Simulation summary

Q: What does BLYP give for barium replacing strontium in strontium platinum palladium arsenide (SrPtPd2As) in C2/m (1 of 6 replaced)?
A: The density of states within about 0.4 eV of the Fermi level is 0.470 states/eV per atom.

Q: What does HISS give for Fe3PtPdNi3 in P4mm (remark: doubtful: the run may have ended in a false, metastable or unconverged electronic or spin state)?
A: The density of states within about 0.4 eV of the Fermi level is 0.244 states/eV per atom, the spin polarisation near the Fermi level is -39.30 % and the largest spin moment on one atom is 3.437 μB.

Task: estimate the r2SCAN+SOC result for V2MoAl intermetallic in P42/mmc.
Answer: density of states within about 0.4 eV of the Fermi level 1.143 states/eV per atom

Q: What does r2SCAN-L give for a neutral missing gallium atom in Pd4GaAl3 intermetallic in R3 (cell size N_atoms = 32)?
A: The density of states within about 0.4 eV of the Fermi level is 0.358 states/eV per atom.